Calculated properties

r²SCAN predicts that monoclinic Hg4MgSSe3Te [Pm] has a ΔE_mix vs. R3m MgHg4SSe4 and R3m MgHg4STe4 of 11.18 meV atom⁻¹.
N12 gives Mg2Hg8S2Te7Se [Pm] (remark: doubtful: it includes the strain energy of another functional's geometry) a ΔE_mix vs. R3m MgHg4SSe4 and R3m MgHg4STe4 of -10.24 meV atom⁻¹.